Compound & Symmetry & Method & Remark & DOS within ~0.4 eV of E$_{F}$ [states/eV per atom] & Spin polarization near the Fermi level [%] & Maximum local spin moment [Bohr magnetons] \\
\hline
La$_{2}$CrIr$_{3}$P$_{4}$ & No. 115 & DFT (PBEsol) & not the ground state & 0.435 & -1.67 & 2.185 \\